HfZrCr3N5 (Imm2) by DFT (PBE) -> electronic density of states near the Fermi level (within about 0.2 eV) 0.298 states/eV per atom, spin polarization ratio near the Fermi energy -9.76 %, maximum local spin moment 2.615 μ_B
CrFeO3 (R-3) by RPBE -> net magnetization 0.40 μB/atom
Pb1 S1 Se1 Sn1 (R3m) by DFT (PBE) -> single-crystal elastic constant C44 28.00 GPa, polycrystalline Poisson's ratio ν (Hill average) 0.259, isotropic aggregate V_P 3.346 km s⁻¹, transverse sound velocity v_t of the polycrystalline aggregate 1.907 km s⁻¹, Debye temperature (elastic) 208.4 K
InSbTe4 (Cmmm) by r2SCAN meta-GGA -> calculated VBM–CBM gap 0.00 eV